## commensurately grown Si$_{0.5}$Ge$_{0.5}$ on the (001) surface of silicon, Si atom (bonded to 2 Si at 2.35 to 2.41 Å and 1 Ge at 2.40 Å; 2.1 Å from the defect's centre; 6.2 Å into the Si0.5Ge0.5 from the interface) at a Ge vacancy (charge -1; spin moment 1 μB; 4.9 Å into the Si0.5Ge0.5 from the interface) in a stack
PBEsol ΔSCF on HSE06 geometries results
remark: atoms' shifts narrowly missed their lab check; one small model of the interface; the mean of any spin-split line; the frozen core made Si's shifts 12% too large in test molecules
defect-induced shift in the Si 2p binding energy of the same atom: -0.70 eV

## nitrided SiO2 on Si(001), Si atom (bonded to 2 N at 1.71 to 1.72 Å and 2 Si at 2.32 to 2.37 Å; bonded to the added N; 1.3 Å into the Si from the interface) at a regular Si-Si bond with added N (charge -1; 1.0 Å into the Si from the interface) in a stack
r2SCAN ΔSCF on HSE06 geometries results
remark: atoms' shifts narrowly missed their lab check; one small model of the interface; the frozen core made Si's shifts 12% too large in test molecules
defect-induced shift in the Si 2p binding energy of the same atom: -0.54 eV

## a-ZrO$_{2}$-coated a-SiO$_{2}$, Si atom (bonded to 3 O at 1.54 to 1.56 Å; 2.2 Å from the defect's centre; 3.6 Å into the amorphous SiO2 from the interface) at an O vacancy (charge +2; 3.1 Å into the amorphous SiO2 from the interface) in a stack
HSE06 ΔSCF results
remark: atoms' shifts narrowly missed their lab check; one small model of the interface; the frozen core made Si's shifts 12% too large in test molecules
Si 2p BE shift (reference: mean peak position inside the amorphous SiO$_{2}$, defect absent): 2.20 eV

## 4H-SiC(11$\bar{2}$0) with an overlayer of SiO$_{2}$, Si atom (bonded to 2 O at 1.65 to 1.66 Å, 1 C at 1.89 Å and 1 Si at 2.33 Å; 1.6 Å from the defect's centre; 0.7 Å into the amorphous SiO2 from the interface) at an O vacancy (charge 0; 2.0 Å into the amorphous SiO2 from the interface) in a stack
PBEsol ΔSCF on HSE06 geometries results
remark: atoms' shifts narrowly missed their lab check; one small model of the interface; the frozen core made Si's shifts 12% too large in test molecules; includes this model's interface dipole
Si 2p core-level shift relative to the mean binding energy inside defect-free 4H-SiC: 0.76 eV
initial-state contribution to the Si 2p core-level shift relative to the mean line position inside defect-free 4H-SiC: 0.34 eV
total minus initial-state Si 2p core-level shift, both referenced to the mean line inside defect-free 4H-SiC: 0.42 eV